Computed values

Ti<sub>3</sub>CuPt<sub>2</sub> (space group P4/mmm, tetragonal)
functional: BLYP
density of states N(E) averaged over approximately E<sub>F</sub> ± 0.4 eV: 1.157 states/eV per atom

lisiguangite (CuPtBiS<sub>3</sub>), (001)-oriented surface, film thickness 18.7 Å
functional: vdW-DF2
electron affinity: 4.50 eV

A15 Mo<sub>3</sub>Pt (space group Pm-3n, cubic), palladium atom occupying a molybdenum lattice site, 8.33% Pd doping
functional: LDA
remark: doubtful
density of states N(E) averaged over approximately E<sub>F</sub> ± 0.4 eV: 0.868 states/eV per atom

Ga<sub>8</sub>P<sub>3</sub>As<sub>5</sub> (space group Cm, monoclinic)
functional: r²SCAN
a: 25.88 angstrom
length of lattice vector b: 3.951 angstrom
c: 6.838 angstrom

zirconium sulfocarbide MAX phase (space group P6<sub>3</sub>/mmc, hexagonal), neutral vacant zirconium site, supercell size: 32 atoms
functional: GGA-PBEsol
remark: doubtful: the average over energy may be far from the value at the Fermi level itself, and can even change the other way
density of states N(E) averaged over approximately E<sub>F</sub> ± 0.4 eV: 0.261 states/eV per atom

MgAg<sub>8</sub>In<sub>2</sub> (space group C2/m, monoclinic), (001)-oriented surface, film thickness 12.6 Å
functional: r²SCAN
remark: doubtful
density of states N(E) averaged over approximately E<sub>F</sub> ± 0.2 eV: 0.311 states/eV per atom

perovskite gadolinium indate, neutral vacant gadolinium site, supercell size: 40 atoms
functional: LC-ωPBE
remark: doubtful
computed width of the largest electronic gap close to E<sub>F</sub>: 5.382 eV
computed energy of the lowest unoccupied state relative to the highest occupied state: 5.382 eV
maximum local spin moment: 6.910 μ_B

diphosphorus trisulfide (P<sub>2</sub>S<sub>3</sub>) (space group Pmn2<sub>1</sub>, orthorhombic)
functional: PBEsol+D3(BJ)
computed bandgap: 2.26 eV

Ag<sub>2</sub>CuIn<sub>4</sub> (space group C2/m, monoclinic), (001)-oriented surface, film thickness 5.4 Å
functional: r²SCAN
work function Φ: 4.22 eV

Pt<sub>2</sub>AgGa<sub>2</sub> (space group P4/mbm, tetragonal)
functional: r2SCAN+SOC
density of states N(E) averaged over approximately E<sub>F</sub> ± 0.2 eV: 0.203 states/eV per atom

Ge<sub>2</sub>O<sub>3</sub> (space group R-3, rhombohedral), isolated sheet, 1 ML
functional: HSE
IP: 6.63 eV

AlSiP3 (space group Pnma), (100) surface, 8.8 Å film
functional: MS0
remark: doubtful: the cells may differ in a second way, such as a distortion that only some of them made, so their differences needn't come from the stated change
computed lowest direct band-gap energy E<sub>dir</sub>: 1.217 eV